Simulation summary

BaCu2HfS4 (space group I222), +2.4% uniaxial strain along [100]
functional: AK13
orientationally averaged electronic relative permittivity ε_r,∞: 5.170
n_∞ (orientational average): 2.274